Calculated properties

We ran r2SCAN+rVV10 on P2Pd [I4/mmm, tetragonal] and found that its computed band-gap energy is 0.00 eV. Experiment gives P2Pd (C2/c) a band gap of 0.65 eV.

When m-HfO2 ((100) biaxial strain, ε = +1.5%) is calculated with HSE06@PBE, the computed band-gap energy is 5.79 eV. Experiment gives unstrained HfO2 (monoclinic, P21/c) a band gap of 6.0 eV (approximate).